Task: estimate the PBE0@PBE result for orthorhombic MgAs2O6 (space group Cmmm).
Answer: calculated minimum direct band gap 2.681 eV

Task: estimate the rigid-ion Morse (force field) result for trigonal Zn5MgO6 (space group P3m1) (+2% biaxial strain parallel to (0001), zero out-of-plane strain).
Answer: energy relative to the unstrained structure 9.375 meV/atom and average in-plane stress (σxx + σyy)/2 (tensile > 0) 6.110 GPa